DFT results

MgAg2SnTe3Se (#40)
functional: DFT (PBEsol)
calculated VBM–CBM gap: 0.00 eV